Simulation summary

We ran PET-OMat-S (machine-learned potential) on Fe4Co2SiGe (P-4m2) and found that its volume is 11 Å³/atom.

We ran r2SCAN on BiSr2SbO6 (R-3, rhombohedral) (at the lattice parameters of Ca2BiSbO6) and found that its onset of strong absorption (10 per μm) is 3.567 eV, its reflectance at 589 nm is 14.46 %, its refractive index at 589 nm is 2.227, its extinction coefficient at 589 nm is 0.000, its refractive index at 193 nm is 2.104 and its extinction coefficient at 193 nm is 0.835.

When Ni5CrTi6 (Cmmm, orthorhombic) is calculated with PBEsol (remark: without LO-TO splitting), the top optical phonon is 315 cm-1.

We ran PBEsol+D3(BJ) on Sb2Au2Sn (P3m1, trigonal) and found that its density of states within about 0.2 eV of the Fermi level is 0.472 states/eV per atom.

We ran PBEsol on Os3Mo (Pmmn, orthorhombic) (at the lattice parameters of CrOs3) and found that its density of states within about 0.2 eV of the Fermi level is 0.705 states/eV per atom.

When GaSc4SeS2 (P2/m, monoclinic) is calculated with LDA (remark: doubtful: it includes the strain energy of another functional's geometry), the energy of formation is -1.6 eV/atom.

When Au2Ni (Cmcm, orthorhombic) is calculated with r2SCAN (remark: doubtful), the density of states within about 0.4 eV of the Fermi level is 1.090 states/eV per atom.

We ran HSE06 on Cu4CoNb (F-43m, cubic) (+1.5% (001) biaxial strain) (remark: doubtful: the average over energy may be far from the value at the Fermi level itself, and can even change the other way) and found that its density of states within about 0.2 eV of the Fermi level is 0.156 states/eV per atom.

When Y2Ni2Si (Immm) is calculated with MACE-MPA-0 (machine-learned potential), the bulk modulus is 94 GPa.

When AlInTe2 (R-3m, rhombohedral) is calculated with WC (remark: doubtful: it includes the strain energy of another functional's geometry), the energy of formation is -0.3 eV/atom.

We ran PBEsol on ZrHfSi2C4 (P3m1, trigonal) (+1.5% (0001) biaxial strain) and found that its calculated smallest direct gap is 0.921 eV.

When Hg4MgS5 (P3m1, trigonal) (-2% axial strain in the [1-100] direction) is calculated with PBEsol, the energy relative to the unstrained cell is 1.329 meV/atom and the uniaxial stress, positive in tension is -0.838 GPa.